α-cristobalite SiO2(101) with a single-silanol density of 4.9 nm⁻², band of the symmetric C-H stretch of CH3 bonded to C (2 modes per cell) at the reacting site after the step O-HfCl3* + iPrOH → O-HfCl2(OiPr)* + HCl (earlier: HfCl4 binds at O-H and loses Cl as HCl), simulation cell of 1.6 nm² by r2SCAN+rVV10 (remark: such values missed their lab check in r2SCAN+rVV10; the product may have lower forms) => mean harmonic wavenumber weighted by IR intensity 3019 cm-1, Morse estimate of the anharmonic vibrational wave number 2892 cm-1, ω_harm (D in place of H) 2169 cm-1